a-InGaZnO4 cooled at a rate of 3 × 10¹² K/s, In atom (neighbours O at 2.07, 2.15, 2.18, 2.19, 2.22 and 2.24 Å; nearest metal Zn at 3.02 Å; 3.31 Å from the defect) at an O vacancy with one H 4.1 Å away (charge 0; as H on metal; the missing O was bonded to 1 In, 1 Ga and 1 Zn; the metals nearest to the vacant site are In at 2.2 Å, Zn at 2.3 Å, In at 2.5 Å, Zn at 2.5 Å and Zn at 3.2 Å) by r2SCAN (remark: not checked against measurements; a learned potential made the glass; the structure isn't a minimum in HSE06; it may ionize in a larger cell; this method's Ga and In couplings were 30 to 70% too small in two measured radicals; the isotropic part lacks core polarization; this form is never the stable one in HSE06) -> ¹¹⁵In isotropic hyperfine coupling constant 167 MHz, weakest principal hyperfine coupling to the indium-115 nucleus 164 MHz, A_mid(¹¹⁵In) (hyperfine principal value of intermediate magnitude) 164 MHz, principal ¹¹⁵In hyperfine coupling constant of greatest magnitude 171 MHz